{"compound": "BiGe2S5Sb", "space_group": "P3m1", "method": "rev-vdW-DF2", "ΔE_f [eV atom⁻¹]": -0.38}
{"compound": "BeCd3S3Se", "space_group": "P3m1", "method": "PET-MAD-S 1.6 (machine-learned potential)", "ΔE_f [eV atom⁻¹]": -0.77}
{"compound": "BrGa2Sb", "space_group": "R-3m", "method": "PET-MAD-S 1.6 (machine-learned potential)", "ΔE_f [eV atom⁻¹]": -0.16}
{"compound": "FePtB", "space_group": "Ima2", "method": "PBEsol", "ΔE_f [eV atom⁻¹]": -0.15}
{"compound": "barium zirconium lead oxide (Ba2ZrPbO6)", "space_group": "P4/mmm", "method": "SevenNet-l3i5 (machine-learned potential)", "ΔE_f [eV atom⁻¹]": -2.47}
{"compound": "MoSe3TeW", "space_group": "Imm2", "method": "PBE", "remark": "doubtful: it includes the strain energy of another functional's geometry", "ΔE_f [eV atom⁻¹]": -0.43}
{"compound": "vanadium ruthenium nitride (VRuN)", "space_group": "I-4m2", "method": "r2SCAN+SOC", "remark": "doubtful: it includes the strain energy of another functional's geometry", "ΔE_f [eV atom⁻¹]": -0.40}
{"compound": "chromium molybdenum oxide (CrMoO6)", "space_group": "P4/mmm", "method": "PBE", "ΔE_f [eV atom⁻¹]": -1.46}
{"compound": "yttrium scandium oxide (YScO3)", "space_group": "P6_3/mmc", "method": "LDA", "remark": "doubtful: it includes the strain energy of another functional's geometry", "ΔE_f [eV atom⁻¹]": -3.89}
{"compound": "ZrTi3Si4", "space_group": "Pmm2", "method": "MACE-MPA-0 (machine-learned potential)", "ΔE_f [eV atom⁻¹]": -0.54}
{"compound": "HgNSbTi", "space_group": "P3m1", "method": "PBE", "ΔE_f [eV atom⁻¹]": 0.18}
{"compound": "Sn2GeC", "space_group": "P3m1", "method": "PBE+SOC", "ΔE_f [eV atom⁻¹]": 0.67}
{"compound": "molybdenum germanide (Mo5Ge3)", "space_group": "P6_3/mcm", "method": "PBE", "ΔE_f [eV atom⁻¹]": -0.01}
{"compound": "Cr4MnFeB4", "space_group": "P4/m", "method": "LDA", "remark": "doubtful: it includes the strain energy of another functional's geometry", "ΔE_f [eV atom⁻¹]": -0.51}
{"compound": "H6Na3O7V", "space_group": "R3", "method": "PBE", "ΔE_f [eV atom⁻¹]": -1.58}
{"compound": "CoAl2", "space_group": "Cmmm", "method": "r²SCAN", "ΔE_f [eV atom⁻¹]": -0.30}